DFT results

[DFT-PBEsol] Ba5NbN4F2 (Amm2), P substituting for N (4-fold site), 1 in 16: D(E) averaged from about 0.4 eV below to about 0.4 eV above E_F = 0.280 states/eV per atom
[MS0] Co₇Ge₆Hf₄ (No. 229), In dopant on a Hf site, 1-in-8 replacement (remark: doubtful: it includes the strain energy of another functional's geometry): substitution energy = 2.67 eV
[DFT-HSE06] H₄N₂Sr (No. 141): calculated band gap = 3.76 eV
[DFT (LDA)] chalcopyrite CdGeP₂ (No. 122): calculated largest gap near E_F = 0.633 eV, calculated energy gap between occupied and unoccupied states = 0.633 eV [measured: band gap 1.8 eV (chalcopyrite, 298 K)]
[rVV10] ordered PtS₀.₅Se₁.₂₅Te₀.₂₅ (No. 156), neutral S vacancy (site 1 of 2), 36-atom host supercell, chemical potentials taken from the elemental phases: energy of formation = 1.72 eV
[DFT-r2SCAN] Al₅CoCu₃Ni (110) (No. 99), 4.1 Å thick film: average nearest-neighbor distance = 2.489 Å, extent of the slab's atomic coordinates along the surface normal = 2.175 Å, minimum nearest-neighbour distance = 2.423 Å
[v2-sregTM] MgPtZr₂, (110) film, slab thickness of about 12 Å: workfunction = 3.94 eV
[rMS-RPBEl] FePt₂Zr₅ (No. 55) (remark: doubtful: it includes the strain energy of another functional's geometry): formation energy = -0.61 eV atom⁻¹
[DFT-PBEsol] O₂Si (No. 5): unit-cell parameter a = 7.622 Å, b lattice parameter = 11.99 Å, c-axis lattice parameter = 4.930 Å, conventional-cell β = 113.8 deg
[r2SCAN+rVV10] Ti3Ni4Ge2Si2 (C2/m), Au substituting for Ni, 1 in 12 (remark: doubtful: it includes the strain energy of another functional's geometry): substitution energy = 1.69 eV
[DFT-r2SCAN] CoCr₃, (001) film, approximately 8 Å thick, {110} in cubic notation (remark: doubtful): D(E) averaged from about 0.2 eV below to about 0.2 eV above E_F = 0.898 states/eV per atom, spin polarisation near the Fermi level = 41.21 %, max. atomic spin moment m_s = 2.776 μ_B
[DFT-r2SCAN] Fe₄NiPd₃ (010) (No. 12), 5.4 Å thick film: surface energy σ = 2.03 J/m²
[DFT-r2SCAN] La2Pd4AgSb3 (P-4m2), neutral Sb vacancy (4-fold site), 30-atom cell, from the pure elements: energy of formation = 2.93 eV
[DFT-HSE06] Al₂CuNi (No. 225), Au dopant on a Cu site, 1-in-8 replacement (remark: doubtful: it includes the strain energy of another functional's geometry): substitution energy = 0.24 eV
[DFT-PBEsol] NbWGe4 (C2/m), (100) surface, 12.5 Å film: D(E) averaged from about 0.2 eV below to about 0.2 eV above E_F = 0.593 states/eV per atom
[DFT-r2SCAN] BaMnRhAsP (C2221) (remark: doubtful: it includes the strain energy of another functional's geometry): formation energy = -0.81 eV atom⁻¹